Computed values

At the rev-vdW-DF2 level, an ordered monolayer of the carboxylic acid C12H22O2 (R-COOH → RCOO* + H*, R = undec-10-enyl, H* on a surface anion) on pristine AlN(101̄0) (4.32 molecules/nm², 2 per cell) (remark: this kind of calculation missed its lab check) shows a monolayer height, measured from the uncoated surface's highest atom to the molecules' highest atom with H omitted of 13.9 Å. At the rev-vdW-DF2 level, an ordered monolayer of the carboxylic acid C19H38O2 (R-COOH → RCOO* + H*, R = octadecyl, H* on a surface anion) on bare rutile GeO2(110) (2.8 molecules per nm², 1 per cell) (remark: this kind of calculation missed its lab check; sensitive to the slab's thickness) shows a monolayer height, measured from the uncoated surface's highest atom to the molecules' highest atom with H omitted of 13.0 Å. At the rev-vdW-DF2 level, an ordered monolayer of the phosphonic acid C18H39O3P (R-PO(OH)2 → RPO3H* + ½ H2, R = octadecyl) on bare NiAl(110) (4.33 molecules per nm², 1 per cell) (remark: this kind of calculation missed its lab check) shows a monolayer height, measured from the uncoated surface's highest atom to the molecules' highest atom with H omitted of 21.1 Å. At the rev-vdW-DF2 level, an ordered monolayer of the alcohol C10H5F17O (R-OH → RO* + H*, R = 1H,1H,2H,2H-perfluorodecyl, H* on a surface anion) on bare monoclinic ZrO2(-111) (2.25 molecules per nm², 1 per cell) (remark: this kind of calculation missed its lab check) shows a monolayer height, measured from the uncoated surface's highest atom to the molecules' highest atom with H omitted of 9.3 Å.